Compound	Space group	Case	Method	Result
HgGeSe	P21/m, No. 11	(100) face, Hg-terminated, with Se beneath	r2SCAN+rVV10	displacement of surface mercury atoms away from the middle of the slab 0.57 Å
SrCr2As2	I4/mmm, No. 139	(101) face, terminated by half a plane of Sr, with Cr beneath	r2SCAN meta-GGA	displacement of surface strontium atoms away from the middle of the slab -0.40 Å
Sr5AgGa2	I4/mcm, No. 140	(001) face, terminated by half a plane of Ag, with 2 Sr beneath	r2SCAN meta-GGA	displacement of surface silver atoms away from the middle of the slab -0.92 Å
A15 Mo3Ga	Pm-3n	(110) surface, ending in half a plane of Ga over Mo	r2SCAN meta-GGA	displacement of surface gallium atoms away from the middle of the slab -0.10 Å
Mg8ZnN6	P63/mcm, No. 193	(11-20) face, Mg6N3-terminated, with Mg4Zn2N6 beneath	r2SCAN meta-GGA	displacement of surface magnesium atoms away from the middle of the slab -0.13 Å; displacement of surface nitrogen atoms away from the middle of the slab -0.04 Å
LaMgPdGe2	I-4m2, No. 119	(001) face, terminated by half a plane of La, with Ge beneath	r2SCAN meta-GGA	displacement of surface lanthanum atoms away from the middle of the slab -0.36 Å
SrMnF6	R-3m	(10-10) surface, ending in F over 2 F and SrMn	r2SCAN+U	displacement of surface fluorine atoms away from the middle of the slab -0.04 Å
BaAl2Si2	Cmcm, No. 63	(100) face, BaAl2Si2-terminated, with BaAl2Si2 beneath	r2SCAN meta-GGA	displacement of surface barium atoms away from the middle of the slab 0.12 Å; displacement of surface aluminum atoms away from the middle of the slab -0.12 Å; displacement of surface silicon atoms away from the middle of the slab -0.02 Å
SrCuSbOSe2	P21/m, No. 11	(100) face, Se-terminated, with Sb beneath	r2SCAN meta-GGA	displacement of surface selenium atoms away from the middle of the slab -0.07 Å
CdZnSe2	I-42d	(102) surface, ending in Se over Cd2Zn2Se2	r2SCAN+rVV10	displacement of surface selenium atoms away from the middle of the slab 0.18 Å
La2MgPd4Al3	P-4m2, No. 115	(112) face, Al-terminated, with Pd beneath	r2SCAN meta-GGA	displacement of surface aluminum atoms away from the middle of the slab -0.17 Å
Na2UTe2O10	C2/m, No. 12	(20-1) face, O-terminated, with Na beneath	r2SCAN meta-GGA	displacement of surface oxygen atoms away from the middle of the slab 0.16 Å
gugiaite (Ca2BeSi2O7)	-	(100) face, CaO-terminated, with SiO beneath	r2SCAN meta-GGA	displacement of surface oxygen atoms away from the middle of the slab 0.18 Å; displacement of surface calcium atoms away from the middle of the slab -0.07 Å
InGaVF6	P312, No. 149	(0001) face, terminated by half a plane of In, with 3 F beneath	r2SCAN+U	displacement of surface indium atoms away from the middle of the slab -0.42 Å
Mn3Fe2Si3	P63/mcm, No. 193	(0001) face, terminated by half a plane of Fe, with Mn3Si3 beneath	r2SCAN meta-GGA	displacement of surface iron atoms away from the middle of the slab -0.15 Å
Sr2Ti2O5	P4/mmm	(101) surface, ending in half a plane of Sr over TiO	r2SCAN meta-GGA	displacement of surface strontium atoms away from the middle of the slab -0.29 Å
calcium-ferrite-type CaCr2O4	-	(100) face, Ca-terminated, with O beneath	r2SCAN+U	displacement of surface calcium atoms away from the middle of the slab -0.25 Å
Ca4PNSe	Cmcm, No. 63	(010) face, Ca-terminated, with Ca and PSe beneath	r2SCAN meta-GGA	displacement of surface calcium atoms away from the middle of the slab -0.15 Å
SrLa2RhO6	P21/c, No. 14	(10-1) face, O-terminated, with O, O and La beneath	r2SCAN meta-GGA	displacement of surface oxygen atoms away from the middle of the slab -0.32 Å
Zr5Pb3Sb	P63/mcm, No. 193	(0001) face, terminated by half a plane of Zr2Sb, with Zr3Pb3 beneath	r2SCAN meta-GGA	displacement of surface zirconium atoms away from the middle of the slab -0.37 Å; displacement of surface antimony atoms away from the middle of the slab 0.09 Å
YTa3N6	P21/m	(10-3) surface, ending in N over N and N	r2SCAN meta-GGA	displacement of surface nitrogen atoms away from the middle of the slab -0.19 Å
Zr3Al2O	P4132, No. 213	(110) face, terminated by half a plane of Zr2O2, with Zr beneath	r2SCAN meta-GGA	displacement of surface oxygen atoms away from the middle of the slab -0.24 Å; displacement of surface zirconium atoms away from the middle of the slab -0.22 Å
Sr3Mg2Cu2As4	P-3m1, No. 164	(01-11) face, terminated by Sr (out of SrAs), with Cu, As (out of SrAs) and As beneath	r2SCAN meta-GGA	displacement of surface strontium atoms away from the middle of the slab -0.28 Å
TaW3	Immm, No. 71	(101) face, terminated by half a plane of W, with W and Ta beneath	r2SCAN meta-GGA	displacement of surface tungsten atoms away from the middle of the slab -0.22 Å